Computed values

When intermetallic TiMnCoSn (F-43m) is calculated with r²SCAN, the polycrystalline Poisson's ratio ν (Hill average) is 0.251, the longitudinal acoustic velocity (polycrystalline average) is 6.409 km/s, the shear sound speed (polycrystalline) is 3.696 km/s and the Debye temperature from elastic wave velocities is 511.1 K.
When La6C2SnSb (Fm-3m) is calculated with HSE03, the polycrystalline Poisson's ratio ν (Hill average) is 0.225, the longitudinal acoustic velocity (polycrystalline average) is 4.426 km/s, the shear sound speed (polycrystalline) is 2.638 km/s and the Debye temperature from elastic wave velocities is 285.9 K.
When intermetallic LaCu5 (F-43m) is calculated with vdW-DF-C09, the polycrystalline Poisson's ratio ν (Hill average) is 0.349, the longitudinal acoustic velocity (polycrystalline average) is 4.586 km/s, the shear sound speed (polycrystalline) is 2.207 km/s and the Debye temperature from elastic wave velocities is 302.7 K. In experiments on LaCu5 (Haucke compound, P6/mmm), the Debye temperature is 258.9 K (polycrystal, calorimetric, low-temperature calorimetry).
We ran r2SCAN+rVV10 on intermetallic Fe2Pd3Ni3 (Pmmm) and found that its polycrystalline Poisson's ratio ν (Hill average) is 0.313, its longitudinal acoustic velocity (polycrystalline average) is 5.625 km/s, its shear sound speed (polycrystalline) is 2.936 km/s and its Debye temperature from elastic wave velocities is 421.0 K.